First-principles data

Pb4SnTeS4 in R3m, (10-110) surface, against: TiO2
functional: band alignment (HSE06, as a correction to r2SCAN+rVV10)
CBO with respect to rutile TiO2 (HSE06, lowest-energy surface): 1.36 eV
VBO relative to rutile TiO2 (HSE06, positive for a VBM below that of the rutile): -4.30 eV
HSE06 minimum band offset relative to rutile TiO2: -4.30 eV

Zn4TeSe2S in I-4, (102) face, against: TiO2
functional: band alignment (HSE06, as a correction to r2SCAN+rVV10)
CBO with respect to rutile TiO2 (HSE06, lowest-energy surface): 1.24 eV
VBO relative to rutile TiO2 (HSE06, positive for a VBM below that of the rutile): -2.21 eV
HSE06 minimum band offset relative to rutile TiO2: -2.21 eV

BeZn3Se4 in I-42m, (110) face, against: TiO2
functional: band alignment (HSE06, as a correction to r2SCAN+rVV10)
CBO with respect to rutile TiO2 (HSE06, lowest-energy surface): 1.75 eV
VBO relative to rutile TiO2 (HSE06, positive for a VBM below that of the rutile): -2.01 eV
HSE06 minimum band offset relative to rutile TiO2: -2.01 eV

Ta6Ca4O19 in I23, (100) face
functional: band alignment (HSE06, as a correction to r2SCAN+rVV10)
remark: about 1.0 eV more on a face of like energy
CBO with respect to rutile TiO2 (HSE06, lowest-energy surface): 0.66 eV